## magnesium monoxide (#225), Sn on the Mg site, charge +1, spin 1/2, about Oh symmetry, nucleus: Mg with 6 O at 2.06 to 2.11 Å, 4.25 Å from the atom with the most spin, mean of 6 alike
DD-PBE0 on HSE06 geometries results
remark: this charge is never the stable one; the isotropic part lacks core polarization
isotropic ²⁵Mg hyperfine coupling a: -5.08 MHz
axial ²⁵Mg hyperfine coupling b (A∥ = a + 2b): -0.35 MHz